Calculated properties

According to a mean-field microkinetic model on optB88-vdW//rev-vdW-DF2 (worse than guessing on published processes), thermal ALD of Cu on Cu(111) from [CuCl]3, then Al(CH3)3 (doses: 10 Pa for 2 s then 100 Pa for 10 s, with 5 s purges) (remark: this model missed its lab check; growth may be false or begin too cold, as the functionals may put it too far downhill; saturation is unsure, as dense layers rebuild the surface; self-limited growth, with solid C favoured) has a net number of Cu atoms deposited per unit area per cycle at 300 °C of 15 atoms/nm².